Computed values

r²SCAN run on CoNiAl2 (Fm-3m) finished: mean energy of a set of vacancies = 1.22 eV
r²SCAN run on Y2Zr3C4 (P-3m1) finished: net moment = 0.00 μB/atom